{"compound": "NiTeO₄(110)", "space_group": "Imma", "system": "4.3 Å thick layer", "method": "r2SCAN meta-GGA", "remark": "not the ground state", "calculated band gap [eV]": 1.19}
{"compound": "Sr₈Ag(001)", "space_group": "I4/mmm", "system": "4.4 Å thick layer", "method": "HISS", "calculated band gap [eV]": 0.00}
{"compound": "MgScZn₃(001)", "space_group": "Cmcm", "system": "4.3 Å thick layer", "method": "HSE06 hybrid DFT", "calculated band gap [eV]": 0.00}
{"compound": "Pd₂Ag₅(001)", "space_group": "C2/c", "system": "11.0 Å thick layer", "method": "r2SCAN+SOC", "calculated band gap [eV]": 0.00}